According to r²SCAN on HSE06 geometries, a B dopant on a Si site neighboring a Hf dopant on a Si site in quartz (silica) (P3221) (spin-1/2 center with charge 0 and roughly C1 symmetry) has a summed spin population Σρ(B) of -0.01 electrons, a summed spin population Σρ(Hf) of 0.00 electrons, a summed spin population Σρ(O) of 1.01 electrons and a summed spin population Σρ(Si) of 0.00 electrons.